First-principles data

[r2SCAN+rVV10] HCl adsorbed on GaN(0001), with NH2 on three in four of the top Ga atoms and NH3 on the rest, coverage 0.95 per nm², intact (remark: the slab has an unscreened polarization field; at best metastable, as a reacted form is lower in r2SCAN+rVV10): closest nonbonded contact between adsorbate Cl and surface N = 3.18 Å, largest adsorption-induced change in Cl-H bond length = 0.004 Å
[HSE06 on r2SCAN+rVV10 geometries] a free-standing (001) film of 3 cation layers cut from rutile (P42/mnm) SnO2, bare (remark: this method missed its lab check; the k-mesh can miss a band edge): ionisation potential from the bulk valence band maximum averaged over the two faces = 7.70 eV
[r2SCAN+rVV10 with HSE06 band edges] zinc-blende InP [F-43m], substitutional C impurity at the In site, using elemental reference phases for the atomic chemical potentials (remark: not checked against measurements): defect formation energy E^f for a mid-gap Fermi level = 4.82 eV, stable charge state q at midgap EF = 1 e
[rev-vdW-DF2] reaction Co(tmeda)Cl* → CoCl* + tmeda* on Al/Co-terminated CoAl(110), tmeda: tetramethylethylenediamine (remark: this method missed its lab check; only an estimate, as no saddle converged): forward barrier Ea,fwd, referenced to the adsorbed reactant = 0.61 eV
[r2SCAN+rVV10] amorphous Al2O3 surface with an OH density of 7.2 nm⁻², reaction HfCp(OMe)3 → Hf(C5H5)(OMe)2* + OMe* (HfCp(OMe)3 = (cyclopentadienyl)trimethoxohafnium), supercell area of 1.11 nm² (remark: one patch of a glass that a learned potential made; the slab has a lower form): Hf–O bond length of the newly formed bond in the product = 2.38 Å, O–Al bond length of the newly formed bond in the product = 1.76 Å
[RPBE on r2SCAN geometries] (111) intrinsic stacking fault in a random fcc Al0.917Ag0.083 alloy, segregation not included (remark: the same calculation in r2SCAN missed its lab check): stacking fault energy (SFE) = 139 mJ/m²
[harmonic transition-state theory on optB88-vdW//rev-vdW-DF2] MoO2(NH2)Br* dissociation to MoO2Br* + NH2* on β-Mo2N(001) (Mo/N termination) (remark: the same calculation in rev-vdW-DF2 missed its lab check on barriers): log₁₀ of the forward rate constant kf (s⁻¹) at 200 °C = 3.9, log₁₀ of the forward rate constant kf (s⁻¹) at 300 °C = 5.6, log₁₀ of the forward rate constant kf (s⁻¹) at 400 °C = 6.7, log10 of the reverse rate constant in s⁻¹ at 300 °C, per site at unit coverages = 11.7
[scalar-relativistic r2SCAN] pair of neutral Co and Nb atoms in vacuum, lowest of the calculated electronic states: highest occupied molecular orbital energy at a separation of 0.25 Å = -4.63 eV, highest occupied molecular orbital energy at a separation of 0.3 Å = -6.11 eV, highest occupied molecular orbital energy at a separation of 0.35 Å = -7.10 eV, highest occupied molecular orbital energy at a separation of 0.4 Å = -6.02 eV, highest occupied molecular orbital energy at a separation of 0.45 Å = -4.50 eV, highest occupied molecular orbital energy at a separation of 0.5 Å = -3.22 eV
[r2SCAN on r2SCAN+rVV10 geometries] Ru(0001) with a quarter monolayer of atomic oxygen adsorbed at hcp hollows in a (2×2) arrangement, surface Ru atom (bonded to H and 9 Ru, and to B of the adsorbate; 1.2 Å below the adsorbate-free surface's top heavy atom) beside intact adsorbed BH3, adsorbed at a surface density of 0.99 × 10¹⁴ per cm² (remark: at best metastable, as a reacted form is lower): ground-state Bader charge of Ru = 0.07 e, Ru Bader charge (core-hole state, incl. hole charge) = -0.25 e
[r2SCAN+rVV10] Si2Cl6(ads) on clean Cu(111), not dissociated, surface concentration 1.14E14 cm-2 (remark: at best metastable, as a reacted form is lower in r2SCAN+rVV10): Q_Bader(adsorbate), net = -0.07 e, Φ(with adsorbate) − Φ(without adsorbate) = -0.59 eV
[r2SCAN-D4/SMD//B3LYP-D4] HCl attack on a GeH2(SiH3)-OH cluster representing SiGe with Ge–O bond rupture in aqueous medium, 3 extra explicit H2O, [preassociated etchant] = 1 M, associative mechanism (remark: this method missed its lab check): Gibbs energy change ΔG for forming the prereaction complex from the separated reactants at 25 °C = 9.4 kJ/mol, free energy of TS1 with respect to the isolated reactants at 25 °C (Ge–Cl formation with 2 H transfers) = 23.1 kJ/mol, relative Gibbs energy of the intermediate adduct (25 °C, separated reactants taken as zero) = 2.7 kJ/mol, free energy of the product complex with respect to the isolated reactants at 25 °C = 0.5 kJ/mol
[LAK on r2SCAN geometries] amorphous In-Ga-Zn oxide (In:Ga:Zn = 10:1:1), In atom (bonded to 6 O at 2.10 to 2.59 Å), defect-free, quenched sample 2 (remark: such values missed their lab check, which had only other elements; a learned potential made the glass): C_Q(¹¹⁵In) = -243 MHz
[LAK ΔSCF on r2SCAN geometries] amorphous In-Zn mixed oxide with a molar In-to-Zn ratio of 2:1, Zn atom (neighbours O at 1.90, 1.97, 1.99 and 2.02 Å; nearest metal Zn at 2.78 Å; 2.25 Å from the defect) at an O vacancy (charge +2; the missing O was bonded to 3 In and 1 Zn; nearest metals In at 2.1 Å, In at 2.2 Å, Zn at 2.3 Å, In at 2.7 Å and Zn at 3.2 Å) (remark: not checked against measurements; a learned potential made the glass; includes a lasting rearrangement of the glass; without the cell's charged background, about 0.2 eV higher per unit of positive charge): Zn 2p BE shift vs. mean Zn BE of the defect-free film = -0.23 eV
[rev-vdW-DF2] reaction ScCpCl* → Sc(Cp)* + Cl* on Sc/Si-terminated ScSi(010) (axes c < a < b) (remark: this method puts whole depositions too far uphill; the program warned about an electronic state): ΔE_rxn (species adsorbed separately) = 0.78 eV
[HSE06 on r2SCAN geometries] amorphous InGaZnO4 of low density (4.75 g/cm³), O atom (bonded to 1 In, 1 Ga and 1 Zn; to 1 In, 1 Ga and 2 Zn without the defect; 2.94 Å from the defect) at interstitial H (charge -1; as a hydroxyl; nearest metals Ga at 2.4 Å, Zn at 2.6 Å, In at 2.8 Å, Zn at 3.3 Å and Zn at 3.4 Å) (remark: such values missed their lab check; a learned potential made the glass; metals trap two of the electrons, and in HSE06 such forms are almost never as stable as charge +1; includes a lasting rearrangement of the glass): ¹⁷O quadrupolar coupling constant C_Q = 5.03 MHz
[r²SCAN] amorphous In-Zn mixed oxide with a molar In-to-Zn ratio of 1:3, In atom (bonded to 6 O; 3.77 Å from the defect) at an O vacancy holding one H (charge -1; as H on metal; the missing O was bonded to 4 Zn; nearest metals Zn at 1.3 Å, Zn at 1.7 Å, Zn at 1.7 Å, Zn at 2.8 Å and In at 3.3 Å) (remark: such values missed their lab check, which had only other elements; a learned potential made the glass; it may ionize in a larger cell; metals trap two of the electrons, and in HSE06 such forms are almost never as stable as charge +1; includes a lasting rearrangement of the glass): C_Q(¹¹⁵In) = -125 MHz, EFG asymmetry parameter η = 0.68
[transition-state theory on PBE0-D3(BJ)] gas-phase reaction Zn(OiPr)2 + H2O → Zn(OH)(OiPr) + iPrOH (remark: not checked against measurements; the saddle lies below the separated products; the reactants first form a complex; the barrier from the reactants' complex may be much higher): log10 k_eff (s⁻¹) per molecule at 100 Pa co-reactant pressure and 200 °C = 4.6, log10 k_eff (s⁻¹) per molecule at 100 Pa co-reactant pressure and 300 °C = 4.2, log10 k_eff (s⁻¹) per molecule at 100 Pa co-reactant pressure and 400 °C = 3.9
[RPBE on r2SCAN geometries] bare monoclinic HfO2(-111), one impact of a neutral 25 eV Ar atom, incident along the normal, on a line that passes 0.80 Å from O 1.2 Å below the top and 1.59 Å from Hf 1.2 Å below the top, slab at 0 K (remark: not checked against measurements; one trajectory, not a mean): reaction energy for initial slab + free projectile → relaxed slab + outgoing species at rest = 1.14 eV
[r²SCAN] B on the Si site at the Si-terminated CoSi2(111)/Si-terminated 3C-SiC(111) coincidence interface, substitutional on Si (2.3 Å from the interface plane, one solute per 1.10 nm²), 9:13 commensurate cells, misorientation 13.9°, SiC strains 1.5% and 1.5% (remark: not checked against measurements; an idealized interface, with no sites tried inside the SiC): E_seg relative to a substitutional site in bulk CoSi2 (negative if bound) = -0.93 eV
[r²SCAN] co-substituted layered hexagonal GaN (no buckling allowed) with Be at a cation fraction of 8.33% and O at an anion fraction of 8.33%, relaxed lattice parameters and positions (zero stress), one Ga44Be4N44O4 SQS, no configurational averaging (remark: the same calculation in HSE06 missed its lab check): calculated energy band gap (counting any defect levels) = 2.01 eV
[HSE06 ΔSCF on r2SCAN geometries] amorphous InGaZnO_x (In/Ga/Zn molar ratio 1/3/2), Ga atom (with a share of the trapped electrons; neighbours O at 1.87, 1.89 and 1.95 Å; nearest metal Zn at 2.57 Å; 1.38 Å from the defect) at an O vacancy (charge 0; the missing O was bonded to 1 In, 1 Ga and 2 Zn; nearest metals Ga at 1.4 Å, Zn at 1.4 Å, In at 2.5 Å, Zn at 2.7 Å and Zn at 3.4 Å) (remark: not checked against measurements; a learned potential made the glass): Ga 2p BE shift vs. mean Ga BE of the defect-free film = -0.66 eV
[HSE06 on r2SCAN geometries] amorphous InGaZnO_x (In/Ga/Zn molar ratio 2/2/1), O atom (neighbours Ga at 1.90 Å (which has 4 O), In at 2.13 Å (4 O), Ga at 2.19 Å (5 O), In at 2.37 Å (6 O); 2.39 Å from the defect) at interstitial H (charge 0; as H on metal; nearest metals In at 2.3 Å, Ga at 2.3 Å, In at 2.4 Å, Ga at 2.4 Å and Ga at 2.9 Å) (remark: a learned potential made the glass; this form is never the stable one in HSE06): isotropic hyperfine interaction constant of the ¹⁷O nucleus = -20.3 MHz, principal ¹⁷O hyperfine coupling constant of smallest magnitude = -6.2 MHz, ¹⁷O HFC tensor principal value of intermediate magnitude = -6.6 MHz, oxygen-17 principal hyperfine parameter A of largest magnitude = -48.1 MHz
[r2SCAN+rVV10] AlN (wurtzite), Zn content 16.7% and Zr content 16.7% of cation sites, (0001) thin film under -2% biaxial strain, one quasirandom Al32Zn8Zr8N48 supercell: Bader charge of Al (average) = 2.50 e, Bader charge of Zn (average) = 1.08 e, Bader charge of Zr (average) = 2.28 e, Bader charge of N (average) = -2.23 e
[r2SCAN+rVV10] a 6-atom Mo cluster on monolayer 1T-SnS2, lowest form found, unreacted with the surface (remark: this method missed its lab check; a much lower form may have been missed; a larger cell may hold a lower, longer shape; rests on an intact structure that is metastable against reacting with the surface): energy required to detach a single atom from the cluster onto the bare surface as an isolated adatom = 1.01 eV